Simulation summary

crystal	space group	system	method	remark	result	experiment
Bi1 Cu1 Yb1	P6_3mc	hole carriers	r2SCAN with spin–orbit coupling	The undoped crystal's own electrons and holes change the coefficient by 10 μV/K or more up to 10²¹ per cm³ at 300 K, up to 10²¹ at 600 K and up to 10²¹ at 900 K, and the second set's often at heavier doping and lower temperature too. Those values, of which some even have their sign reversed, hang on the overlap, and on giving electrons and holes the same relaxation time. r2SCAN can close a real gap. HSE06 gives these bands no gap	thermoelectric power at room temperature and a carrier density of 1e+18 cm⁻³ -55 μV/K; thermoelectric power at room temperature and a carrier density of 1e+19 cm⁻³ -55 μV/K; thermoelectric power at room temperature and a carrier density of 1e+20 cm⁻³ -56 μV/K; thermoelectric power at room temperature and a carrier density of 1e+21 cm⁻³ -67 μV/K	-
Al2WO6	P-31m	-	r²SCAN	-	aluminum phonon band centre 417 1/cm; tungsten phonon band centre 207 1/cm; oxygen phonon band centre 516 1/cm	-
In2Se3 (indium sesquiselenide)	I4_1md	-	r2SCAN+rVV10	-	calculated minimum vertical gap between the valence and conduction bands 1.76 eV	In2Se3 (phase not stated): smallest direct gap 1.42 eV (direct)
Li4FeN2 (lithium nitridoferrate(II))	P-1	at a temperature of 300 K	r²SCAN	-	κL along a in a single 100 nm grain 3.0 W/mK; intragrain lattice thermal conductivity along b for a grain size of 100 nm 2.6 W/mK; phonon thermal conductivity in the c direction inside one 100 nm grain 3.4 W/mK	-
In1 N1 Ti3	Pm-3m	N(1s) photoemission peak, reference: TiN, in space group 225	r²SCAN	-	core-level binding energy referenced to the Fermi level 397.26 eV; core-level shift 0.09 eV; ΔBE (initial-state contribution) 0.05 eV; screening contribution to ΔEB 0.04 eV	-
C1 Si9 Ti15	P6_3mc	-	PBEsol	-	resistivity ρ at 300 K 88 uOhm cm	-
ordered In0.5Al0.5Sb	P-4m2	-	r2SCAN and r2SCAN+rVV10	-	maximum polar LO phonon wavenumber 322 1/cm	-
B6 Ba2 O12 Sr1	R-3c	at a temperature of 300 K	r²SCAN	-	ω at 50% κph accumulation (100 nm grains) 47 1/cm; ω at 90% κph accumulation (100 nm grains) 112 1/cm	-
Ba3 Cl2 O5 W1	Cmcm	-	r²SCAN	-	E above hull 0.0 meV/atom; atomization energy per atom 5.77 eV per atom; density ρ 5.35 g cm⁻³; E_form (SOC) -2.962 eV per atom	-
Bi1 K1 Mn1	P4/nmm	at a temperature of 300 K	r2SCAN+rVV10	-	frequency below which phonons contribute 50% of κL 30 1/cm; frequency below which phonons contribute 90% of κL 71 1/cm	-
Ba2 Ca2 O1 Sb2	I4/mmm	-	r2SCAN+rVV10	-	mass-specific isochoric heat capacity at 298 K 0.271 J g⁻¹ K⁻¹	-
P2 Se6 Ti1	R3	-	r2SCAN and r2SCAN+rVV10	-	largest component of the Pockels tensor 2.76 pm/V; max. electro-optic FOM (n³r) 90.8 pm/V; largest electro-optic n³r normalised to the permittivity along the field 6.13 pm/V	-
CoNi7Si8	P-1	at 300 K	r²SCAN	-	percentage ratio of third-order to harmonic forces under classical thermal sampling 17; percentage share of four-phonon interactions in the scattering of heat-conducting phonons 2	-
Al1 Ga1 O3	Pna2_1	at a temperature of 300 K	r²SCAN	-	a-axis phonon thermal conductivity κph 4.8 W/mK; lattice thermal conductivity along [010] 4.0 W/mK; c-axis lattice thermal conductivity 4.3 W/mK	-
Ge1 K1 S4 Y1	P2_1	-	r2SCAN+rVV10 and r2SCAN	signs depend on the cell's orientation	piezoelectric constant e14 -0.01 C/m2; piezoelectric constant e16 -0.07 C/m2; piezoelectric constant e21 0.12 C/m2; piezoelectric constant e22 0.27 C/m2; piezoelectric constant e23 -0.12 C/m2; piezoelectric constant e25 0.00 C/m2	-
Ca5 O6 Zn1	C2/m	-	r²SCAN	-	frequency of the strongest IR mode 266 1/cm; integrated IR intensity (strongest peak) 1590 km/mol; sum of IR intensities 8370 km/mol; maximum polar LO phonon wavenumber 575 1/cm	-